[PBEsol] InGa3P2Sb2 (Fmm2): formation energy = -0.16 eV per atom
[PBEsol] CrB-type niobium monoboride: formation energy = -0.85 eV per atom